1. ZnK₂Rb₂P₂ (space group R3m, #160): B3LYP (remark: doubtful: it includes the strain energy of another functional's geometry) formation energy referenced to the R3̄m phases of K₄ZnP₂ and Rb₄ZnP₂ 6.662 meV/atom